Computed values

MgRuGa, (110) slab, about 14 Å thick, with In for the outermost Ga / HSE06 / calculated Eg 0.0 eV
Ti6WCo5 [No. 71] / r2SCAN / calculated Eg 0.0 eV
AuCu5, (10-10) slab, about 12 Å thick ({11-20} on the underlying hexagonal axes), with Ag for the outermost Cu / PBEsol / calculated Eg 0.0 eV
Y2ZnAl [P4/mmm], (110) surface, 5.0 Å film / HSE06 / calculated Eg 0.0 eV
V2MoSi [Ama2], (110) surface, 5.8 Å film / HSE06 / calculated Eg 0.0 eV
VCo3 [No. 221] / HSE06 / calculated Eg 0.0 eV
(11-20)-oriented CsYMnBr6 surface [No. 149], 10.5 Å film / PBEsol+DMFT / calculated Eg 3.9 eV
RhNi4Cu4 [I4/mmm], (001) surface, 3.5 Å film / PBEsol+DMFT / calculated Eg 0.0 eV